Computed values

compound & system & method & remark & Bader charge on the attacked P atom [e] & Bader charge q(O) of the leaving atom [e] & Bader charge on the O atom of the molecule [e] & Bader charge q(H) of the transferred atom [e] \\
\hline
borophosphosilicate glass (Si$_{28}$B$_6$P$_4$O$_{75}$, B:P:Si = 3:2:14) & reaction P-O + CH3OH → P-OCH3 + H-O of one molecule with one P-O bond, in the product state for a representative 1.57 Å P–O bond, attacked P coordinated by 4 O, leaving O by 1 P and 1 Si at 123° to the bond & r2SCAN+rVV10 & the glass is a bond-switching model & 3.75 & -1.46 & -1.36 & 0.66 \\